Lu₂TiO₅ [Cmcm] by r2SCAN meta-GGA => equilibrium crystal shape (ECS) elongation 1.03, equilibrium crystal shape (ECS) flatness 1.38, fractional area of the dominant set of symmetry-equivalent faces on the Wulff polyhedron 50 %, area-weighted mean surface energy from the Wulff construction 0.94 J/m², E_f of a 5 nm nanoparticle -3.519 eV atom⁻¹, Wulff crystal sphericity 0.86
rutile RuO₂ by r2SCAN meta-GGA => equilibrium crystal shape (ECS) elongation 1.19, equilibrium crystal shape (ECS) flatness 1, fractional area of the dominant set of symmetry-equivalent faces on the Wulff polyhedron 55 %, area-weighted mean surface energy from the Wulff construction 1.41 J/m², E_f of a 5 nm nanoparticle -1.069 eV atom⁻¹, Wulff crystal sphericity 0.89